TASK on r2SCAN geometries gives hexagonal ZnO (P63mc) with Ge substituting for 6.25% of the Zn atoms (2.6×10²¹ cm⁻³) (neutral dopants in periodic images, cell of undoped host at r2SCAN, C$_{s}$, no SOC) (remark: not checked against measurements) a shift on doping of the fourth-lowest level into which the valence band edge splits of 0.389 eV and a spectral weight of the fourth-lowest level into which the valence band edge splits of 8 %.
HSE06 on r2SCAN geometries predicts that heavily Cd-doped Si$_{3}$Ge (P-4m2) with 2.08% substitution on the Si sublattice (7.5×10²⁰ cm⁻³) (ordered alloy, neutral dopants (periodic supercell), site neighbored by 2 Si and 2 Ge, pristine r2SCAN lattice, site symmetry mm2, spin-orbit coupling excluded) (remark: not checked against measurements; another form is close in energy, and other methods may prefer it) has a shift on doping of the fourth-lowest level into which the valence band edge splits of 0.479 eV and a spectral weight of the fourth-lowest level into which the valence band edge splits of 32 %.